Simulation summary

According to harmonic transition-state theory on RPBE//rev-vdW-DF2, the surface step AlH(CH₃)₂Cl* + NiCl* → Al(CH₃)₂Cl* + NiHCl* on the aluminum-terminated (101̄1) face of Ni₂Al₃ (remark: no saddle was found on the path) has a base-10 logarithm of the per-site forward rate constant in s⁻¹ at 200 °C and unit coverages of 7.3, a base-10 logarithm of the per-site forward rate constant in s⁻¹ at 300 °C and unit coverages of 8.3, a base-10 logarithm of the per-site forward rate constant in s⁻¹ at 400 °C and unit coverages of 9.1 and a lg(k_rev/s⁻¹) at 300 °C, site-normalised, unit coverages of 10.4. According to harmonic transition-state theory on r²SCAN+rVV10//rev-vdW-DF2, Ir(CH₂CHCH₂)₃* → Ir(CH₂CHCH₂)₂* + CH₂CHCH₂* on Ir(111) precovered with 7.4 O atoms/nm² (1.61 nm² surface supercell) (remark: the same calculation in rev-vdW-DF2 missed its lab check on clean surfaces' barriers; may be too fast, as any rise to the separated fragments isn't counted) has a log10 of the forward rate coefficient in s⁻¹ at 200 °C of 10.6, a log10 of the forward rate coefficient in s⁻¹ at 300 °C of 10.9 and a log10 of the forward rate coefficient in s⁻¹ at 400 °C of 11.1. According to harmonic transition-state theory on optB88-vdW//rev-vdW-DF2, the reaction CH3C(CH3)C(CH3)CH3* → CH3C(CH2)C(CH3)CH3* + H* on Al/Ru-terminated RuAl(110) (remark: the same calculation in rev-vdW-DF2 missed its lab check on barriers) has a log10 of the forward rate coefficient in s⁻¹ at 200 °C of 8.4, a log10 of the forward rate coefficient in s⁻¹ at 300 °C of 9.1, a log10 of the forward rate coefficient in s⁻¹ at 400 °C of 9.6, a lg(k_rev/s⁻¹) at 300 °C, site-normalised, unit coverages of 4.1 and a log10 of the reactive uptake coefficient per gas-surface collision at T = 300 °C of -0.2. According to harmonic transition-state theory on rev-vdW-DF2, the reaction Rh(cod)(Cp)* → Rh(Cp)* + cod* on Rh(111) precovered with 7.6 O per nm² (1.57 nm² cell, cod: 1,5-cyclooctadiene) (remark: this method missed its lab check on clean surfaces' barriers; the layer rearranges into a higher form than its reference, and a lower one may exist; the layer has a lower arrangement that the search missed; the saddle has no imaginary mode on a rigid slab; the search may have missed a lower arrangement of the layer; DFT didn't follow the whole path; may be too fast, as any rise to the separated fragments isn't counted) has a log10 of the forward rate coefficient in s⁻¹ at 200 °C of -8.8, a log10 of the forward rate coefficient in s⁻¹ at 300 °C of -5.1 and a log10 of the forward rate coefficient in s⁻¹ at 400 °C of -2.6. According to harmonic transition-state theory on r²SCAN+rVV10//rev-vdW-DF2, MoCl₄(ads) → MoCl₃(ads) + Cl(ads) on Mo(321) at a NH precoverage of 12.6 nm⁻² (1.11 nm² surface supercell) (remark: the same calculation in rev-vdW-DF2 missed its lab check on clean surfaces' barriers; it may split as it lands; may be too fast, as any rise to the separated fragments isn't counted) has a log10 of the forward rate coefficient in s⁻¹ at 200 °C of 0.4, a log10 of the forward rate coefficient in s⁻¹ at 300 °C of 2.5 and a log10 of the forward rate coefficient in s⁻¹ at 400 °C of 4.0. According to harmonic transition-state theory on RPBE//rev-vdW-DF2, the reaction SiH4* + F* → SiH3* + HF* on Ru/Si-terminated CsCl-type RuSi(110) precovered with 12.3 F per nm² (0.97 nm² surface supercell) (remark: the surface itself rearranges; the layer rearranges into a lower form than its reference; an adsorbed state may be short-lived; only a state on top of the layer, and a chemisorbed one may have been missed; it may split as it lands; the layer has a lower arrangement that the search missed; may include a further rebuilding of the surface) has a base-10 logarithm of the per-site forward rate constant in s⁻¹ at 200 °C and unit coverages of -12.8, a base-10 logarithm of the per-site forward rate constant in s⁻¹ at 300 °C and unit coverages of -8.7 and a base-10 logarithm of the per-site forward rate constant in s⁻¹ at 400 °C and unit coverages of -5.8. According to harmonic transition-state theory on optB88-vdW//rev-vdW-DF2, CH₃OH(ads) → CH₂OH(ads) + H(ads) on Ru(0001) at a CO precoverage of 9.8 nm⁻² (1.02 nm² surface supercell) (remark: the same calculation in rev-vdW-DF2 missed its lab check on clean surfaces' barriers) has a log10 of the forward rate coefficient in s⁻¹ at 200 °C of 0.5, a log10 of the forward rate coefficient in s⁻¹ at 300 °C of 2.6, a log10 of the forward rate coefficient in s⁻¹ at 400 °C of 4.1 and a lg(k_rev/s⁻¹) at 300 °C, site-normalised, unit coverages of 4.8. At the harmonic transition-state theory on optB88-vdW//rev-vdW-DF2 level, the reaction MoOCl4* → MoCl4* + O* on Si-terminated Mo3Si(110) precovered with 8.9 Si per nm² (1.35 nm² cell) (remark: the same calculation in rev-vdW-DF2 missed its lab check on clean surfaces' barriers; an adsorbed state may be short-lived; it may split as it lands; the surface itself rearranges; only an estimate, as no saddle converged; may be too fast, as any rise to the separated fragments isn't counted) shows a log10 of the forward rate coefficient in s⁻¹ at 200 °C of -1.0, a log10 of the forward rate coefficient in s⁻¹ at 300 °C of 1.5 and a log10 of the forward rate coefficient in s⁻¹ at 400 °C of 3.3. According to harmonic transition-state theory on r²SCAN+rVV10//rev-vdW-DF2, the reaction AlI3* → AlI2* + I* on Al-terminated θ-CuAl2(001) precovered with 2.2 Me-amd per nm² (1.83 nm² cell, Me-amd: N,N'-dimethylacetamidinate) (remark: the same calculation in rev-vdW-DF2 missed its lab check on clean surfaces' barriers; the layer rearranges into a higher form than its reference, and a lower one may exist; the layer has a lower arrangement that the search missed; may be too fast, as any rise to the separated fragments isn't counted) has a log10 of the forward rate coefficient in s⁻¹ at 200 °C of 8.7, a log10 of the forward rate coefficient in s⁻¹ at 300 °C of 9.3 and a log10 of the forward rate coefficient in s⁻¹ at 400 °C of 9.8. At the harmonic transition-state theory on rev-vdW-DF2 level, the reaction AlH(N(CH3)2)2* → AlH(N(CH3)2)* + N(CH3)2* on Al-terminated D023-ZrAl3(110) (remark: this method missed its lab check on barriers) shows a log10 of the forward rate coefficient in s⁻¹ at 200 °C of 4.9, a log10 of the forward rate coefficient in s⁻¹ at 300 °C of 6.5, a log10 of the forward rate coefficient in s⁻¹ at 400 °C of 7.6, a lg(k_rev/s⁻¹) at 300 °C, site-normalised, unit coverages of 4.8 and a log10 of the reactive uptake coefficient per gas-surface collision at T = 300 °C of 0.0. At the harmonic transition-state theory on rev-vdW-DF2 level, CHCHCCHC* dissociation into CHCHCCH* and C* on Mo/Si-terminated t-MoSi₂(110) (remark: this method missed its lab check on barriers) shows a log10 of the forward rate coefficient in s⁻¹ at 200 °C of -0.8, a log10 of the forward rate coefficient in s⁻¹ at 300 °C of 1.6, a log10 of the forward rate coefficient in s⁻¹ at 400 °C of 3.3 and a lg(k_rev/s⁻¹) at 300 °C, site-normalised, unit coverages of 1.0. At the harmonic transition-state theory on RPBE//rev-vdW-DF2 level, the reaction SiHCl3* → SiHCl2* + Cl* on Si-terminated IrSi(011) (axes b < a < c) precovered with 2.5 CH2CHCH2 per nm² (1.57 nm² cell) (remark: the barrier may be too high, as the path starts above the reactants' lowest state; the layer rearranges into a higher form than its reference, and a lower one may exist; the saddle is mainly another motion than the bond's breaking; further bonds break past the saddle; the reactant is unbound in this method, so this means little) shows a log10 of the forward rate coefficient in s⁻¹ at 200 °C of -1.0, a log10 of the forward rate coefficient in s⁻¹ at 300 °C of 1.3 and a log10 of the forward rate coefficient in s⁻¹ at 400 °C of 2.9.